Computed values

α-cristobalite SiO2(101) surface with 4.9 single silanol groups per nm², band of the rock of CH3 bonded to Si (the lower in wavenumber of 2 such; one mode per cell) at the reacting site after the step O-H* + SiMe2(NMe2)2 → O-SiMe2(NMe2)* + HNMe2, 1.6 nm² cell by GGA-PBEsol (remark: such values missed their lab check in r2SCAN+rVV10; the product may have lower forms) => ω_harm 712 cm-1
Ga2O3 (C2/m, #12), β-gallia-type structure, axes b < c < a, β = 104°, in tension along [10-1], other stresses relaxed by GGA-PBEsol (remark: the same calculation in r2SCAN missed its lab check; in r2SCAN an instability sets in before the peak) => ideal tensile strength (ITS, first local maximum in true stress) 14.3 GPa